Calculated properties

β-gallium sesquioxide by the RPA on formation and cohesion (on r2SCAN's orbitals) => E_coh (RPA) 4.71 eV per atom, random-phase-approximation (RPA) formation energy -2.15 eV per atom [expt.: cohesive energy 4.94 eV per atom (heats of formation), formation enthalpy -1089.1 kJ/mol (monoclinic, 298 K)]
Al2CaGe2 (P-3m1, #164) by the RPA on formation and cohesion (on r2SCAN's orbitals) => E_coh (RPA) 3.61 eV per atom, random-phase-approximation (RPA) formation energy -0.468 eV per atom
ilmenite-type magnesium metagermanate by the RPA on formation and cohesion (on r2SCAN's orbitals) => E_coh (RPA) 4.94 eV per atom, random-phase-approximation (RPA) formation energy -2.42 eV per atom [expt.: MgGeO3 (phase not stated): formation enthalpy -1208.3 kJ/mol (298 K)]
Hf3NZr (Pm, #6) by the RPA on formation and cohesion (on r2SCAN's orbitals) => E_coh (RPA) 6.71 eV per atom
In2As2Te5 (P-3m1) by the RPA on formation and cohesion (on r2SCAN's orbitals) => E_coh (RPA) 2.51 eV per atom
Sc5Ru4Pb (P4/mmm) by the RPA on formation and cohesion (on r2SCAN's orbitals) => E_coh (RPA) 5.41 eV per atom, random-phase-approximation (RPA) formation energy -0.51 eV per atom
Cr2GaC (P63/mmc) by the RPA on formation and cohesion (on r2SCAN's orbitals) => E_coh (RPA) 4.40 eV per atom, random-phase-approximation (RPA) formation energy -0.131 eV per atom
Ba3P6Si4 (P21/m, #11) by the RPA on formation and cohesion (on r2SCAN's orbitals) => E_coh (RPA) 4.13 eV per atom, random-phase-approximation (RPA) formation energy -0.80 eV per atom